surface of amorphous HfO₂, initially bare, with 7.5 HCl per nm² added, recoil ejection of HfCl4 from the surface, HfCl₄ kicked as a unit along the outward surface normal, shared ligands included, bound by 2 Hf-Cl and 2 Cl-Hf bonds, Hf 2.09 Å below the topmost atom, 1.19 nm² supercell, T = 0 K, one 4.046 eV recoil trajectory / r2SCAN molecular dynamics (remark: may be off, as the trajectory didn't conserve energy well; a learned potential made the glass) / rise of the HfCl4 (at 34.3 fs): 0.51 Å / rise of the HfCl4 (at 74.8 fs): 1.01 Å / rise of the HfCl4 (at 125.8 fs): 1.51 Å / rise of the HfCl4 (at 188.8 fs): 2.00 Å / rise of the HfCl4 (at 272.8 fs): 2.50 Å / rise of the HfCl4 (at 397.3 fs): 3.01 Å